According to DFT (PBE), orthorhombic BaF₇HPb₂Sr [Amm2, orthorhombic] (remark: doubtful: it includes the strain energy of another functional's geometry) has an enthalpy of mixing ΔH_mix from the Amm2 end members Sr₃BaHF₇ and Pb₃BaHF₇ of -12.21 meV per atom.
According to LAK, monoclinic BaF₇HPbSr₂ [Pm, monoclinic] (remark: doubtful: it includes the strain energy of another functional's geometry) has an enthalpy of mixing ΔH_mix from the Amm2 end members Sr₃BaHF₇ and Pb₃BaHF₇ of -9.661 meV per atom.